Simulation summary

## a-InGaZnO (In:Ga:Zn = 2:1:3), O atom (bonded to 2 In and 2 Zn; 3.60 Å from the defect) at interstitial H (charge +1; as a hydroxyl; nearest metals Zn at 2.4 Å, Ga at 2.4 Å, In at 2.4 Å, Zn at 2.6 Å and In at 2.7 Å)
HSE06 on r2SCAN geometries results
remark: such values missed their lab check; a learned potential made the glass; includes a lasting rearrangement of the glass; the sign means little, as η is near 1
electric quadrupole coupling constant C_Q of the O-17 nucleus: -1.80 MHz

## amorphous Ga-Zn oxide (Ga:Zn = 2:1), O atom (bonded to 2 Ga and 1 Zn; 2.78 Å from the defect) at an O vacancy holding one H (charge +1; as H on metal; the missing O was bonded to 2 Ga and 1 Zn; nearest metals Ga at 1.7 Å, Zn at 2.0 Å, Ga at 2.5 Å, Zn at 2.9 Å and Ga at 3.1 Å)
HSE06 on r2SCAN geometries results
remark: such values missed their lab check; a learned potential made the glass; includes a lasting rearrangement of the glass
electric quadrupole coupling constant C_Q of the O-17 nucleus: 5.34 MHz

## a-InGaZnO (In:Ga:Zn = 1:4:1), O atom (bonded to 1 In, 2 Ga and 1 Zn; 3.37 Å from the defect) at an O vacancy (charge +2; the missing O was bonded to 2 Ga and 1 Zn; nearest metals Ga at 2.0 Å, Ga at 2.3 Å, Ga at 2.6 Å, Zn at 2.7 Å and In at 3.4 Å)
LAK on r2SCAN geometries results
remark: such values missed their lab check; a learned potential made the glass; includes a lasting rearrangement of the glass
electric quadrupole coupling constant C_Q of the O-17 nucleus: -1.96 MHz

## amorphous In-Ga oxide (In:Ga = 2:1), O atom (bonded to 4 In; to 3 In and 1 Ga without the defect; 3.67 Å from the defect) at an O vacancy (charge +2; the missing O was bonded to 2 In and 1 Ga; nearest metals In at 2.0 Å, In at 2.1 Å, Ga at 2.4 Å, In at 2.9 Å and Ga at 3.4 Å)
HSE06 on r2SCAN geometries results
remark: such values missed their lab check; a learned potential made the glass; includes a lasting rearrangement of the glass
electric quadrupole coupling constant C_Q of the O-17 nucleus: -3.23 MHz

## amorphous In-Ga oxide (In:Ga = 1:1), O atom (bonded to 3 In and 1 Ga; 3.20 Å from the defect) at an O vacancy holding one H (charge +1; as H on metal; the missing O was bonded to 1 In and 2 Ga; nearest metals Ga at 1.6 Å, In at 2.2 Å, Ga at 2.8 Å, In at 3.4 Å and Ga at 3.6 Å)
HSE06 on r2SCAN geometries results
remark: such values missed their lab check; a learned potential made the glass; includes a lasting rearrangement of the glass
electric quadrupole coupling constant C_Q of the O-17 nucleus: -2.55 MHz

## non-crystalline In-Ga oxide of metal composition In:Ga = 1:5, O atom (bonded to 1 In and 2 Ga; 3.97 Å from the defect) at interstitial H (charge +1; as a hydroxyl; nearest metals Ga at 2.4 Å, Ga at 2.5 Å, Ga at 2.6 Å, In at 2.8 Å and Ga at 2.8 Å)
HSE06 on r2SCAN geometries results
remark: such values missed their lab check; a learned potential made the glass; the sign means little, as η is near 1
electric quadrupole coupling constant C_Q of the O-17 nucleus: 4.64 MHz

## non-crystalline In-Ga oxide of metal composition In:Ga = 1:2, O atom (bonded to 3 Ga; 2.83 Å from the defect) at an O vacancy holding two H (charge 0; as two H on metals; the missing O was bonded to 3 Ga; nearest metals Ga at 1.9 Å, Ga at 2.3 Å, Ga at 2.7 Å, Ga at 3.0 Å and Ga at 3.3 Å)
DFT-r2SCAN results
remark: such values missed their lab check; a learned potential made the glass; includes a lasting rearrangement of the glass
electric quadrupole coupling constant C_Q of the O-17 nucleus: 5.40 MHz
quadrupolar asymmetry parameter η_Q: 0.44

## non-crystalline In-Zn oxide of metal composition In:Zn = 1:2, O atom (bonded to 4 Zn at 1.90 to 1.98 Å), no defects, quench #5
r2SCAN with semicore states results
remark: such values missed their lab check; a learned potential made the glass
electric quadrupole coupling constant C_Q of the O-17 nucleus: 1.92 MHz

## non-crystalline Ga-Zn oxide of metal composition Ga:Zn = 1:1, O atom (bonded to 2 Ga and 1 Zn at 1.82 to 1.95 Å) (the lower in coupling of 2 such), no defects, quench #6
LAK on r2SCAN geometries results
remark: such values missed their lab check; a learned potential made the glass
electric quadrupole coupling constant C_Q of the O-17 nucleus: 5.26 MHz

## non-crystalline In-Zn oxide of metal composition In:Zn = 2:1, O atom (bonded to 4 Zn; 3.45 Å from the defect) at an O vacancy with one H 3.7 Å away (charge -1; as H on metal; the missing O was bonded to 1 In and 2 Zn; the metals nearest to the vacant site are Zn at 1.7 Å, In at 1.8 Å, Zn at 1.8 Å, Zn at 3.0 Å and In at 3.4 Å)
DFT-r2SCAN results
remark: such values missed their lab check; a learned potential made the glass; it may ionize in a larger cell; metals trap two of the electrons, and in HSE06 such forms are almost never as stable as charge +1
electric quadrupole coupling constant C_Q of the O-17 nucleus: 3.13 MHz
quadrupolar asymmetry parameter η_Q: 0.23

## amorphous In-Zn oxide (In:Zn = 5:1), O atom (bonded to 4 In; 3.07 Å from the defect) at interstitial H (charge -1; as H on metal; nearest metals In at 1.9 Å, In at 2.0 Å, Zn at 2.7 Å, In at 3.2 Å and In at 3.4 Å)
HSE06 on r2SCAN geometries results
remark: such values missed their lab check; a learned potential made the glass; usually not the lowest form at this charge; the sign means little, as η is near 1
electric quadrupole coupling constant C_Q of the O-17 nucleus: -2.04 MHz

## a-InGaZnO (In:Ga:Zn = 5:1:3), O atom (bonded to 3 In and 1 Zn; to 4 In and 1 Zn without the defect; 3.55 Å from the defect) at interstitial H (charge +1; as a hydroxyl; nearest metals In at 2.6 Å, In at 2.6 Å, In at 2.7 Å, In at 2.7 Å and In at 2.8 Å)
DFT-r2SCAN results
remark: such values missed their lab check; a learned potential made the glass
electric quadrupole coupling constant C_Q of the O-17 nucleus: 3.01 MHz
quadrupolar asymmetry parameter η_Q: 0.43

## a-InGaZnO (In:Ga:Zn = 4:1:1), O atom (bonded to 1 In and 2 Zn; 3.09 Å from the defect) at interstitial H (charge +1; as a hydroxyl; nearest metals In at 2.5 Å, In at 2.5 Å, In at 2.8 Å, In at 3.0 Å and In at 3.3 Å)
HSE06 on r2SCAN geometries results
remark: such values missed their lab check; a learned potential made the glass
electric quadrupole coupling constant C_Q of the O-17 nucleus: 5.63 MHz

## non-crystalline Ga-Zn oxide of metal composition Ga:Zn = 1:5, O atom (bonded to 1 Ga and 2 Zn; 2.79 Å from the defect) at an O vacancy holding one H (charge -1; as H on metal; the missing O was bonded to 4 Zn; nearest metals Zn at 1.6 Å, Zn at 1.8 Å, Zn at 1.8 Å, Zn at 2.5 Å and Zn at 3.4 Å)
DFT-r2SCAN results
remark: such values missed their lab check; a learned potential made the glass; metals trap two of the electrons, and in HSE06 such forms are almost never as stable as charge +1
electric quadrupole coupling constant C_Q of the O-17 nucleus: 4.78 MHz
quadrupolar asymmetry parameter η_Q: 0.74

## amorphous In-Ga-Zn oxide (In:Ga:Zn = 3:2:1), O atom (bonded to 2 In, 1 Ga and 1 Zn at 1.86 to 2.23 Å), defect-free, quenched sample 4
LAK on r2SCAN geometries results
remark: such values missed their lab check; a learned potential made the glass
electric quadrupole coupling constant C_Q of the O-17 nucleus: -1.94 MHz

## non-crystalline In-Ga oxide of metal composition In:Ga = 3:1, O atom (bonded to 3 In; to 4 In without the defect; 2.40 Å from the defect) at an O vacancy holding one H (charge -1; as H on metal; the missing O was bonded to 4 In; nearest metals In at 1.7 Å, In at 2.3 Å, In at 2.4 Å, In at 2.7 Å and In at 3.2 Å)
DFT-r2SCAN results
remark: such values missed their lab check; a learned potential made the glass; it may ionize in a larger cell; metals trap two of the electrons, and in HSE06 such forms are almost never as stable as charge +1
electric quadrupole coupling constant C_Q of the O-17 nucleus: 3.56 MHz
quadrupolar asymmetry parameter η_Q: 0.48

## non-crystalline In-Zn oxide of metal composition In:Zn = 1:1, O atom (bonded to 1 In and 3 Zn; 2.78 Å from the defect) at an O vacancy with one H 4.6 Å away (charge -1; as H on metal; the missing O was bonded to 3 In and 1 Zn; the metals nearest to the vacant site are In at 1.7 Å, In at 2.3 Å, In at 2.5 Å, In at 2.5 Å and Zn at 3.5 Å)
HSE06 on r2SCAN geometries results
remark: such values missed their lab check; a learned potential made the glass; it may ionize in a larger cell; metals trap two of the electrons, and in HSE06 such forms are almost never as stable as charge +1
electric quadrupole coupling constant C_Q of the O-17 nucleus: -1.87 MHz

## amorphous InGaZnO4 of low density (4.75 g/cm³), O atom (bonded to 1 In and 2 Ga; 2.35 Å from the defect) at an O vacancy holding one H (charge -1; as H on metal; the missing O was bonded to 2 In, 1 Ga and 1 Zn; nearest metals In at 1.7 Å, Ga at 2.0 Å, In at 2.4 Å, Zn at 2.7 Å and Zn at 3.4 Å)
HSE06 on r2SCAN geometries results
remark: such values missed their lab check; a learned potential made the glass; it may ionize in a larger cell; metals trap two of the electrons, and in HSE06 such forms are almost never as stable as charge +1
electric quadrupole coupling constant C_Q of the O-17 nucleus: -5.95 MHz

## a-InGaZnO (In:Ga:Zn = 10:1:1), O atom (bonded to 2 In and 2 Zn; 2.45 Å from the defect) at an O vacancy holding one H (charge -1; as H on metal; the missing O was bonded to 4 In; nearest metals In at 2.0 Å, In at 2.0 Å, In at 2.5 Å, In at 2.5 Å and Zn at 3.4 Å)
HSE06 on r2SCAN geometries results
remark: such values missed their lab check; a learned potential made the glass; it may ionize in a larger cell; metals trap two of the electrons, and in HSE06 such forms are almost never as stable as charge +1
electric quadrupole coupling constant C_Q of the O-17 nucleus: -2.14 MHz

## non-crystalline Ga-Zn oxide of metal composition Ga:Zn = 5:1, O atom (neighbours Ga at 1.80 Å (which has 4 O), Ga at 1.80 Å (4 O); 2.58 Å from the defect) at an O vacancy with one H 2.9 Å away (charge -1; as H on metal; the missing O was bonded to 3 Ga; the metals nearest to the vacant site are Ga at 1.5 Å, Ga at 1.6 Å, Ga at 2.1 Å, Ga at 3.1 Å and Ga at 3.5 Å)
DFT-r2SCAN results
remark: such values missed their lab check; a learned potential made the glass; metals trap two of the electrons
electric quadrupole coupling constant C_Q of the O-17 nucleus: -6.75 MHz
quadrupolar asymmetry parameter η_Q: 0.09

## a-InGaZnO (In:Ga:Zn = 2:3:1), O atom (bonded to 2 Ga and 1 Zn; to 3 Ga without the defect; 3.20 Å from the defect) at an O vacancy with one H 3.9 Å away (charge -1; as H on metal; the missing O was bonded to 1 In, 2 Ga and 1 Zn; the metals nearest to the vacant site are Zn at 1.5 Å, Ga at 1.8 Å, Ga at 2.1 Å, Zn at 2.6 Å and In at 3.6 Å)
DFT-r2SCAN results
remark: such values missed their lab check; a learned potential made the glass; metals trap two of the electrons, and in HSE06 such forms are almost never as stable as charge +1; the sign means little, as η is near 1
electric quadrupole coupling constant C_Q of the O-17 nucleus: 4.54 MHz
quadrupolar asymmetry parameter η_Q: 0.94

## a-InGaZnO (In:Ga:Zn = 5:1:6), O atom (bonded to 3 In and 1 Zn at 1.99 to 2.20 Å), no defects, quench #6
LAK on r2SCAN geometries results
remark: such values missed their lab check; a learned potential made the glass
electric quadrupole coupling constant C_Q of the O-17 nucleus: 3.02 MHz

## non-crystalline In-Zn oxide of metal composition In:Zn = 1:5, O atom (bonded to 2 In and 2 Zn at 1.96 to 2.35 Å), no defects, quench #6
LAK on r2SCAN geometries results
remark: such values missed their lab check; a learned potential made the glass
electric quadrupole coupling constant C_Q of the O-17 nucleus: -2.30 MHz

## amorphous-phase Ga₂O₃, O atom (bonded to 3 Ga; 3.26 Å from the defect) at an O vacancy (charge +2; the missing O was bonded to 3 Ga; nearest metals Ga at 2.4 Å, Ga at 2.7 Å, Ga at 2.8 Å, Ga at 3.0 Å and Ga at 3.0 Å)
HSE06 on r2SCAN geometries results
remark: such values missed their lab check; a learned potential made the glass
electric quadrupole coupling constant C_Q of the O-17 nucleus: 4.04 MHz

## a-InGaZnO (In:Ga:Zn = 1:1:4), O atom (bonded to 2 Ga and 2 Zn; to 2 Ga and 1 Zn without the defect; 3.07 Å from the defect) at an O vacancy with one H 4.2 Å away (charge -1; as H on metal; the missing O was bonded to 1 In and 3 Zn; the metals nearest to the vacant site are Ga at 1.5 Å, In at 1.8 Å, Zn at 2.5 Å, Zn at 2.6 Å and Zn at 3.3 Å)
HSE06 on r2SCAN geometries results
remark: such values missed their lab check; a learned potential made the glass; metals trap two of the electrons, and in HSE06 such forms are almost never as stable as charge +1
electric quadrupole coupling constant C_Q of the O-17 nucleus: -3.09 MHz

## amorphous Ga-Zn oxide (Ga:Zn = 1:2), O atom (bonded to 2 Ga and 2 Zn; 2.89 Å from the defect) at an O vacancy with one H 2.8 Å away (charge -1; as H on metal; the missing O was bonded to 3 Ga; the metals nearest to the vacant site are Ga at 1.5 Å, Ga at 1.6 Å, Ga at 2.5 Å, Zn at 3.3 Å and Zn at 3.7 Å)
LAK on r2SCAN geometries results
remark: such values missed their lab check; a learned potential made the glass; metals trap two of the electrons, and in HSE06 such forms are almost never as stable as charge +1
electric quadrupole coupling constant C_Q of the O-17 nucleus: -3.16 MHz

## amorphous In-Ga-Zn oxide (In:Ga:Zn = 3:1:1), O atom (bonded to 3 In and 1 Zn at 2.07 to 2.22 Å), defect-free, quenched sample 5
r2SCAN with semicore states results
remark: such values missed their lab check; a learned potential made the glass
electric quadrupole coupling constant C_Q of the O-17 nucleus: 0.84 MHz

## amorphous In-Ga-Zn oxide (In:Ga:Zn = 1:3:6), O atom (bonded to 1 Ga and 3 Zn at 1.83 to 2.41 Å), defect-free, quenched sample 6
LAK on r2SCAN geometries results
remark: such values missed their lab check; a learned potential made the glass
electric quadrupole coupling constant C_Q of the O-17 nucleus: 2.72 MHz